Computed values

DFT (r2SCAN) run on W at the Σ9 symmetric tilt grain boundary with [1-10] tilt axis and (221) habit plane in fcc Cu, substituting on the most compressed Cu site, one solute atom per 0.77 nm² (remark: this method missed its lab check) finished: energy of the segregated solute minus that of the solute on a substitutional site in bulk Cu = -0.11 eV